hexagonal barium nickelate (BaNiO₃) (space group P6₃mc, no. 186), +2% (101̄0) biaxial strain, out-of-plane dimension fixed by DFT (r2SCAN) (remark: doubtful) => energy relative to the unstrained cell 6.868 meV/atom, mean in-plane stress, positive in tension 4.111 GPa
Cr3Mo3Ge2 (space group R32) by MS1 (remark: doubtful: it includes the strain energy of another functional's geometry) => energy of formation -0.02 eV/atom
orthorhombic NbAu (space group Pnma, no. 62) by PET-OMat-S (machine-learned potential) => lowest optical phonon at the zone centre (negative if imaginary) 27.52 cm⁻¹
rhombohedral Cs₃Rb₂CuBiSb (space group R3m, no. 160) by hybrid DFT (HSE06) => mean electron mass 0.18 m_e
Zr3MnAl3Si2 (space group P-62m) by DFT (PBEsol) => bulk modulus 138 GPa
tetragonal ZrAg₅ (space group P4/mmm, no. 123) by MACE-MPA-0 (machine-learned potential) => energy of formation -0.01 eV/atom
rhombohedral Ga₇P₂As₄Sb (space group R3m, no. 160) by DFT (r2SCAN) (remark: doubtful: the gap is so narrow that the bands may be inverted) => mean electron mass 0.09 m_e
tetragonal Ti₂AuAg (space group I4/mmm, no. 139) by DFT (r2SCAN) => density of states within about 0.2 eV of the Fermi level 1.264 states/eV per atom, mean Fermi velocity 3.846 10⁵ m/s, energy relative to the Pmma structure 126.0 meV/atom